DFT results

| formula | case | functional | remark | result |
|---|---|---|---|---|
| a-SiO$_{2}$ with an OH site density of 4.1 sites/nm² | reaction O-[C3H9Si]* + RuCp2 → O-Ru(C5H5)* + [C3H9Si]C5H5 (RuCp2 = bis(cyclopentadienyl)ruthenium) at a full inhibitor layer of (dimethylamino)trimethylsilane (bound by SiMe3(NMe2) + H* → SiC3H9* + C2H7N; 2.8 per nm²), less one molecule per cell,, cell footprint 1.45 nm² | r2SCAN+rVV10 | an unconfirmed saddle; one patch of a glass that a learned potential made; the slab has a lower form | Bader charge of the reacting O atom at the transition state -1.58 e; Bader charge of the reacting Si atom at the transition state 2.85 e; Bader charge of the reacting Ru atom at the transition state 0.79 e; Bader charge of the reacting C atom at the transition state -0.37 e |
| a-Al$_{2}$O$_{3}$ with an OH site density of 7.2 sites/nm² | reaction O-[C3H9Si]* + MoOF4 → O-MoOF3* + [C3H9Si]F at a full inhibitor layer of (dimethylamino)trimethylsilane (bound by SiMe3(NMe2) + H* → SiC3H9* + C2H7N; 2.7 per nm²), less one molecule per cell,, cell footprint 1.11 nm² | r2SCAN+rVV10 | an unconfirmed saddle; one patch of a glass that a learned potential made; the slab has a lower form | Bader charge of the reacting O atom at the transition state -1.37 e; Bader charge of the reacting Si atom at the transition state 3.02 e; Bader charge of the reacting Mo atom at the transition state 3.00 e; Bader charge of the reacting F atom at the transition state -0.82 e |
| a-HfO$_{2}$ with an OH site density of 6.7 sites/nm² | reaction O-[C5H13O2Si]* + Hf(NEtMe)4 → O-Hf(NEtMe)3* + [C5H13O2Si]NEtMe* (Hf(NEtMe)4 = tetrakis(ethylmethylamido)hafnium) at a full inhibitor layer of trimethoxy(propyl)silane (bound by Si(nPr)(OMe)3 + H* → SiC5H13O2* + CH4O; 2.5 per nm²), less one molecule per cell,, cell footprint 1.19 nm² | r2SCAN+rVV10 | an unconfirmed saddle; one patch of a glass that a learned potential made | Bader charge of the reacting O atom at the transition state -1.35 e; Bader charge of the reacting Si atom at the transition state 3.12 e; Bader charge of the reacting Hf atom at the transition state 2.48 e; Bader charge of the reacting N atom at the transition state -1.52 e |